First-principles data

Q: What does r2SCAN give for SrAu4Ga4 (space group I422)?
A: The volume is 21.2 Å³ per atom.

Task: estimate the r2SCAN result for orthorhombic K2Li14Zr3O14 (space group Immm, No. 71).
Answer: formation energy -2.49 eV per atom